Calculated properties

[r²SCAN] PbLiRbCl6 in P312, no. 149, (11-20)-oriented surface, slab thickness = 9.9 Å: conduction band minimum below the vacuum level = 6.3 eV
[HSE12s] orthorhombic beryllium silicon nitride in Pna21, no. 33, (010)-oriented surface, slab thickness = 14.4 Å: conduction band minimum below the vacuum level = 2.4 eV
[HSE] MoBaF6, slab cut parallel to the (11-20) plane, thickness: approx. 11 Å, indexing: ordered cell, substitution: Cl for outermost F: conduction band minimum below the vacuum level = 6.7 eV
[HSE] Zn3HgBeTe5 in Imm2, no. 44, (100)-oriented surface, slab thickness = 4.3 Å: conduction band minimum below the vacuum level = 2.9 eV